Calculated properties

DFT-r2SCAN predicts that oxygen at a Σ19 [11̄0](116) symmetrical tilt grain boundary in body-centered cubic tungsten (interstitial, 1.62 solute atoms per nm²) has a minimum O-W internuclear distance of 2.02 angstrom, a QTAIM (Bader) atomic charge of the O solute of -1.27 e and a Δδn (normal expansion, relative to clean GB) of 0.12 angstrom.